DFT results

When a P-site vacancy with H added, near the interface of Al$_2$O$_3$ on InP(001) terminated by In (2.0 Å beneath interface 1 in InP, upper cation-terminated (001) InP–Al$_2$O$_3$ interface) is calculated with HSE06 (remark: one site in one model; one charge is only metastable; the passivant doesn't stay bonded at the defect; includes a wider rearrangement of the stack; its depth differs with its charge; this method missed its lab check), the ε(+2/+1) − E$_{VBM}$, InP is 1.43 eV.